compound; space group; case; method; E_vac − E_VBM [eV]
CsC2N5; C2/c; (001) surface, 12.0 Å film; PBEsol; 6.55
orthorhombic barium zinc oxide(100); Pna2₁, No. 33; 15.8 Å film; r²SCAN+D3(BJ); 2.58